DFT results

Q: What does r²SCAN + transition-state theory give for interstitial H in amorphous Ga-Zn oxide (Ga:Zn = 1:5) (150-atom sample no. 1) (remark: a learned potential made the glass; not checked against measurements)?
A: The ratio of proton to deuteron diffusivity at 100 °C is 1.7, the ratio of proton to deuteron diffusivity at 200 °C is 1.5, the ratio of proton to deuteron diffusivity at 300 °C is 1.4 and the ratio of proton to deuteron diffusivity at 400 °C is 1.3.